Calculated properties

When K5Ag3F12 [P-1] is calculated with DFT-r2SCAN (remark: the magnetic order is undecided), the largest atomic moment is 0.56 μB and the size of the spin polarisation at Fermi level is 35 %.

When Gd3Co7B2 [R-3m, rhombohedral] is calculated with DFT-r2SCAN, the largest atomic moment is 7.31 μB, the magnetisation is 1.21 T, the size of the spin polarisation at Fermi level is 64 % and the lead of parallel spins over the best other order is -54 meV per magnetic atom.

When Cs2Mn3F12 [Cm, monoclinic] is calculated with r²SCAN+U (remark: the magnetic order is undecided), the largest atomic moment is 3.21 μB, the magnetisation is 0.40 T and the lead of parallel spins over the best other order is 0.0 meV per magnetic atom.

We ran DFT-r2SCAN on CsMnO2 [I-42d] and found that its largest atomic moment is 3.23 μB, its magnetisation is 0.62 T, its size of the spin polarisation at Fermi level is 100 % and its lead of parallel spins over the best other order is 43.8 meV per magnetic atom.

When L12 Mn3Pt [Pm-3m] is calculated with DFT-PBE, the largest atomic moment is 2.95 μB, the magnetisation is 0.33 T, the size of the spin polarisation at Fermi level is 13 % and the lead of parallel spins over the best other order is -262 meV per magnetic atom. Measurements on it find an ordered moment of 3 μB (cubic, for Mn, 77 K).

When KCo4O5 [C2/m, monoclinic] is calculated with r²SCAN+U, the largest atomic moment is 2.89 μB, the magnetisation is 0.11 T and the lead of parallel spins over the best other order is -67.4 meV per magnetic atom.

We ran DFT-r2SCAN on RbMn2P2H [C2/m, monoclinic] and found that its largest atomic moment is 3.73 μB, its magnetisation is 0.00 T and its lead of parallel spins over the best other order is -524 meV per magnetic atom.

When Eu2CuAlSn2 [P3m1] is calculated with r²SCAN+rVV10, the largest atomic moment is 6.81 μB, the magnetisation is 1.12 T, the size of the spin polarisation at Fermi level is 73 % and the lead of parallel spins over the best other order is 7 meV per magnetic atom.

When CoO2 (cobalt(IV) oxide) [I-42d, tetragonal] is calculated with r²SCAN+U+rVV10, the largest atomic moment is 2.79 μB, the magnetisation is 0.00 T and the lead of parallel spins over the best other order is -596.8 meV per magnetic atom.

When NaMnCrO4 [P4_122, tetragonal] is calculated with r²SCAN+U, the largest atomic moment is 2.77 μB, the magnetisation is 0.92 T and the lead of parallel spins over the best other order is 9 meV per magnetic atom.

We ran DFT-r2SCAN on MgV3O6 [R3, rhombohedral] and found that its largest atomic moment is 1.35 μB, its magnetisation is 0.59 T, its size of the spin polarisation at Fermi level is 100 % and its lead of parallel spins over the best other order is 13 meV per magnetic atom.

We ran DFT-r2SCAN on Ca5Ti3F16 [R-3m] (remark: the magnetic order is undecided) and found that its largest atomic moment is 1.44 μB, its magnetisation is 0.08 T and its lead of parallel spins over the best other order is -4 meV per magnetic atom.

We ran DFT-PBE on L21 Fe2CoGa [Fm-3m, cubic] and found that its largest atomic moment is 2.25 μB, its magnetisation is 1.50 T, its size of the spin polarisation at Fermi level is 60 % and its lead of parallel spins over the best other order is 94 meV per magnetic atom. Experimentally, Fe2CoGa (Fm-3m) has a saturation moment per atom of 1.27 μB (L2_1).

We ran DFT-PBE on RbEuGdS3 [P3m1] and found that its largest atomic moment is 6.78 μB, its magnetisation is 0.00 T and its lead of parallel spins over the best other order is -15 meV per magnetic atom.

When NpTiO5 [P222_1, orthorhombic] is calculated with r²SCAN+rVV10, the largest atomic moment is 0.99 μB, the magnetisation is 0.00 T and the lead of parallel spins over the best other order is -6 meV per magnetic atom.

We ran DFT-r2SCAN on Fe7RhN2 [Fm-3m, cubic] and found that its largest atomic moment is 3.10 μB, its magnetisation is 2.11 T, its size of the spin polarisation at Fermi level is 69 % and its lead of parallel spins over the best other order is 75 meV per magnetic atom.

We ran DFT-r2SCAN on MnCo2As [I-4] (remark: the magnetic order is undecided) and found that its largest atomic moment is 3.48 μB, its magnetisation is 0.00 T, its size of the spin polarisation at Fermi level is 0.0 % and its lead of parallel spins over the best other order is -1 meV per magnetic atom.

When Ni3S2 (nickel subsulphide) [P-42_1m, tetragonal] is calculated with DFT-r2SCAN (remark: the magnetic order is undecided), the largest atomic moment is 0.19 μB, the magnetisation is 0.05 T, the size of the spin polarisation at Fermi level is 8 % and the lead of parallel spins over the best other order is 1 meV per magnetic atom.

When CaNi2Cl6 [Fddd, orthorhombic] is calculated with r²SCAN+U, the largest atomic moment is 1.69 μB, the magnetisation is 0.23 T and the lead of parallel spins over the best other order is 2 meV per magnetic atom.

We ran r²SCAN+U+rVV10 on MnWI5 [C2/m, monoclinic] and found that its largest atomic moment is 4.53 μB, its magnetisation is 0.00 T and its lead of parallel spins over the best other order is -94 meV per magnetic atom.

When GdPd4Ag [F-43m] is calculated with DFT-r2SCAN, the largest atomic moment is 7.09 μB, the magnetisation is 0.79 T, the size of the spin polarisation at Fermi level is 27 % and the lead of parallel spins over the best other order is 3 meV per magnetic atom.

We ran DFT-r2SCAN on Mn3Hf2N4 [Cm, monoclinic] and found that its largest atomic moment is 3.70 μB, its magnetisation is 0.00 T, its size of the spin polarisation at Fermi level is 0.0 % and its lead of parallel spins over the best other order is -236 meV per magnetic atom.

When Na2MnFeH6 [P-3m1, trigonal] is calculated with DFT-PBE, the largest atomic moment is 3.40 μB, the magnetisation is 0.00 T and the lead of parallel spins over the best other order is -2.8 meV per magnetic atom.

When MnNiRuSi [F-43m] is calculated with DFT-r2SCAN, the largest atomic moment is 3.60 μB, the magnetisation is 1.18 T, the size of the spin polarisation at Fermi level is 57 % and the lead of parallel spins over the best other order is 53.7 meV per magnetic atom.